Q: What does DFT (LDA) give for YPtBi (F-43m) (-1.5% biaxial strain in the (111) plane)?
A: The lowest optical phonon at the zone centre (negative if imaginary) is 127.1 cm⁻¹.

Task: estimate the SCAN result for glaserite-type K3NaSe2O8 (uniaxial strain ε = +3% along [1-100]).
Answer: mean electron effective mass 0.56 electron masses